First-principles data

Within GW (G₀W₀@PBE), B2AsSb [R3m, rhombohedral] (at 8 GPa) is found to have a theoretical E_g (direct) of 2.468 eV.
Within DFT-PBE, LiInO2 [I41/amd] is found to have an electron effective mass of 0.29 m_e.
Within DFT-PBEsol, TiWAl6 [Cmmm, orthorhombic] is found to have a bulk modulus B_0 of 135 GPa.
Within DFT-PBEsol, NiSi2 [Fm-3m] (-2.25% uniaxial strain along [001], other dimensions held) is found to have a theoretical band gap of 0.00 eV.
Mo2RhAl5 [P4/mmm] was studied in DFT (r2SCAN), where its formation energy from the elements equals -0.27 eV per atom.
Within PET-OMAD-S (machine-learned potential), Mo3Ag [Pm-3m, cubic] is found to have a Voigt–Reuss–Hill shear modulus of 80.23 GPa, a modulus of elasticity (Hill average) of 215.7 GPa, a second-order elastic constant C11 of 283.0 GPa, a second-order elastic constant C12 of 205.1 GPa, a second-order elastic constant C44 of 129.6 GPa and a Poisson's ratio (Hill) of 0.344.
Experimentally, CdF2 (Fm-3m) at ambient pressure has an electron mass of 0.4 m_e. Within DFT-PBEsol, cubic CdF2 (at 2.5 GPa) is found to have an electron effective mass of 0.37 m_e.
WMoN2 [P-6m2, hexagonal] was studied in DFT-PBEsol, where its DOS near E_F (about ±0.2 eV) equals 0.511 states/eV per atom, its mean Fermi speed equals 6.373 10⁵ m/s, its ħω_p (directional average) equals 7.812 eV, its intraband plasma frequency ω_p (E ∥ ab) equals 7.394 eV, its c-axis Drude plasma frequency equals 8.587 eV and its direction-averaged resistivity scaling figure of merit (ρ_0λ) equals 5.472 10⁻¹⁶ Ω m².
Ca3PCl3 perovskite was studied in DFT (LDA), where its theoretical E_g (direct) equals 1.573 eV.
Within DFT-PBEsol, pyrite-type RuSe2 (at 6 GPa) is found to have a bulk modulus B_0 of 190 GPa.
In the lab, unstrained Li2S (Fm-3m) shows a bulk modulus of 52 GPa. antifluorite Li2S [Fm-3m, cubic] (+1.5% shear strain between [110] and [001]) was studied in DFT-PBEsol, where its bulk modulus B_0 equals 42 GPa.
Experiment gives unstrained SiC (3C, F-43m) a smallest direct gap of 6.0 eV (298 K). Within hybrid DFT (HSE06), SiC [P3m1, trigonal] (+1% uniaxial strain along [1-100]) is found to have a theoretical E_g (direct) of 3.293 eV.